{"formula": "Al4Co5", "sg": "No. 139", "xc": "r²SCAN", "lowest zone-centre optical mode frequency [1/cm]": 118, "highest zone-centre vibrational wavenumber excluding the longitudinal-optical (LO) shift [1/cm]": 397}
{"formula": "MgBeH4", "sg": "Pnma", "xc": "HSEsol", "theoretical min. direct gap [eV]": 5.23, "crystal density [g/cm3]": 1.20, "energy above the convex hull of competing phases [meV/atom]": 0}
{"formula": "Mn2InC", "sg": "P63/mmc", "case": "double counting: fixed, bands: r2scan, kelvin: 600", "xc": "r2SCAN+DMFT at 600 K with a fixed double counting", "percentage of magnetic-ion-derived states at the poorer edge of the DMFT gap E_g, reported as 0 if E_g is zero or set by a wide band [%]": 0.00}
{"formula": "Bi2Sc4Se9", "sg": "No. 12", "xc": "r2SCAN+rVV10", "mean atomic volume [A^3/atom]": 26.9}
{"formula": "Sn2Se2S", "sg": "R-3m", "xc": "rev-vdW-DF2", "magnetization M [μB/atom]": 0.00}
{"formula": "TiFe2As", "sg": "I4/mmm", "xc": "r²SCAN", "crystal density [g/cm3]": 7.99, "energy above the convex hull of competing phases [meV/atom]": 325, "cohesive energy [eV atom⁻¹]": 4.43, "electronic density of states at the Fermi level N(E_F) [per eV per atom]": 0.27}
{"formula": "BiPa2S6", "sg": "P-3", "xc": "r2SCAN+rVV10, harmonic", "minimum optical phonon frequency at q = 0 (r2SCAN, imaginary given as negative) [1/cm]": 33, "highest Γ-point phonon frequency without LO-TO splitting (r2SCAN) [1/cm]": 325, "lowest r2SCAN phonon frequency at zone-boundary points q = G/2 (negative if imaginary) [1/cm]": 24, "most negative vibrational frequency with the r2SCAN meta-GGA (0 if all frequencies are real) [1/cm]": 0, "ω_max (r2SCAN) [1/cm]": 325, "mode-averaged phonon frequency ω_avg from the r2SCAN meta-GGA [1/cm]": 180}
{"formula": "MnO", "sg": "No. 166", "xc": "r2SCAN+U", "incompressibility [GPa]": 159, "expt.": "MnO (manganosite, Fm-3m): bulk modulus 149 GPa (single crystal, 298 K, adiabatic)"}
{"formula": "NiO7W2", "sg": "No. 2", "xc": "r2SCAN+U+rVV10", "mean atomic volume [A^3/atom]": 11.2}
{"formula": "La2RhSe6Zn", "sg": "No. 1", "case": "nonmagnetic calculation", "xc": "r2SCAN+rVV10", "mean atomic volume [A^3/atom]": 24.1}
{"formula": "B2Be7C2Si", "sg": "No. 227", "xc": "HSE06", "theoretical energy band gap [eV]": 0.94}
{"formula": "Cs2RbI2", "sg": "Cmcm", "xc": "rev-vdW-DF2", "crystal density [g/cm3]": 3.70, "electronic density of states at the Fermi level N(E_F) [per eV per atom]": 0.285}
{"formula": "CoK2O3", "sg": "No. 63", "xc": "r2SCAN+U", "crystal density [g/cm3]": 2.85, "energy above the convex hull of competing phases [meV/atom]": 31}
{"formula": "VSiF7", "sg": "C2/c", "xc": "r2SCAN+U+rVV10", "remark": "the magnetic order is undecided", "largest atomic magnetic moment [Bohr magnetons]": 1.54, "magnetic polarization J [T]": 0.21, "min(E_non-FM) − E_FM [meV per magnetic atom]": 0.0}
{"formula": "B6Ni20V3", "sg": "No. 225", "case": "double counting: fixed, bands: pbesol, kelvin: 600", "xc": "PBEsol+DMFT at 600 K with a fixed double counting, paramagnetic", "charge gap of the paramagnetic DMFT solution [eV]": 0.0, "effective mass enhancement from dynamical mean-field theory": 1.38, "DMFT Sommerfeld coefficient per mole of formula units [mJ/(mol K²)]": 81.3, "largest long-lived local moment along one axis in paramagnetic DMFT [Bohr magnetons]": 0.40, "largest equal-time local moment ⟨m_z²⟩^(1/2) from dynamical mean-field theory (DMFT) [Bohr magnetons]": 1.97}
{"formula": "Mg2HgCdTe4", "sg": "I-4", "xc": "r2SCAN+rVV10", "magnetization M [μB/atom]": 0.00}
{"formula": "NbRh2Sn", "sg": "No. 139", "xc": "r²SCAN", "remark": "the magnetic order is undecided", "largest atomic magnetic moment [Bohr magnetons]": 0.20, "magnetic polarization J [T]": 0.10, "Fermi-level spin polarization magnitude [%]": 21, "min(E_non-FM) − E_FM [meV per magnetic atom]": 1}
{"formula": "Ag2Cs4PS8V", "sg": "No. 1", "xc": "HSEsol", "magnetization M [μB/atom]": 0.00}
{"formula": "IrMoNiSi2", "sg": "No. 11", "xc": "r²SCAN", "crystal density [g/cm3]": 10.17, "energy above the convex hull of competing phases [meV/atom]": 88, "cohesive energy [eV atom⁻¹]": 5.86, "electronic density of states at the Fermi level N(E_F) [per eV per atom]": 0.46}
{"formula": "NiAs-type CrSe", "sg": "P63/mmc", "case": "(10-12) surface", "xc": "r2SCAN+rVV10", "surface energy σ [J m-2]": 0.74}
{"formula": "ZrSb", "sg": "Fm-3m", "xc": "r2SCAN+rVV10", "heat of formation [eV atom⁻¹]": -0.70}
{"formula": "Ba2MoN2", "sg": "No. 139", "xc": "r²SCAN", "magnetization M [μB/atom]": 0.00}
{"formula": "Ag2CuVTe4", "sg": "P-42m", "xc": "r2SCAN+rVV10", "mean atomic volume [A^3/atom]": 29.1}
{"formula": "Ag3GaSe4Sr", "sg": "No. 12", "xc": "r²SCAN", "crystal density [g/cm3]": 6.20, "energy above the convex hull of competing phases [meV/atom]": 40, "cohesive energy [eV atom⁻¹]": 3.37}